Calculated properties

crystal  system  functional  remark  net Ir gain per ALD cycle at a substrate temperature of 300 °C [atoms/nm²]
Ir(CH2CHCH2)(CO)3/N2H4 thermal ALD process for Ir on Ir(100)  doses: 10 Pa for 2 s then 100 Pa for 10 s, with 5 s purges  a mean-field microkinetic model on RPBE//rev-vdW-DF2 (worse than guessing on published processes)  this model missed its lab check; the precursor already loosens a ligand as it lands; the model has no sink for the precursor's carbon, so any that stays limits growth; self-limited growth, with solid C favoured  0.22